Computed values

| crystal | symmetry | functional | remark | highest-frequency Γ mode without LO–TO splitting [cm-1] |
|---|---|---|---|---|
| tetragonal Zr8Rh | No. 139 | MACE-MPA-0 (machine-learned potential) | without LO-TO splitting | 149 |
| tetragonal Zn2Hg3Te5 | No. 119 | PET-OMat-S+D3(BJ) (machine-learned potential) | without LO-TO splitting | 182 |
| InSnSb | I4mm | PBEsol | without LO-TO splitting | 87 |
| tetragonal Ru2NiPdSi2 | No. 123 | SevenNet-l3i5 (machine-learned potential) | without LO-TO splitting | 340 |
| monoclinic Sc2In2As3F3 | No. 5 | PET-MAD-S 1.6+D3(BJ) (machine-learned potential) | without LO-TO splitting | 415 |
| tetragonal TlPb2F5 | No. 139 | LDA | without LO-TO splitting | 389 |
| orthorhombic Sr3PbH2 | No. 63 | HSE06 | without LO-TO splitting | 994 |
| cubic IrAg | No. 221 | HSE06 | without LO-TO splitting | 209 |
| K2NaBi | P63/mmc | LDA | without LO-TO splitting | 157 |
| cubic Tm3PbGe | No. 221 | PET-OMat-S (machine-learned potential) | without LO-TO splitting | 258 |
| Pt3AgCu2Al2 | Pmmm | PBEsol | without LO-TO splitting | 334 |
| trigonal Fe9Al2Ge | No. 164 | MACE-MPA-0 (machine-learned potential) | without LO-TO splitting | 340 |